DFT results

| formula | space group | functional | calculated VBM–CBM gap [eV] |
|---|---|---|---|
| intermetallic Zn3Y | Pm-3m | SCAN | 0.00 |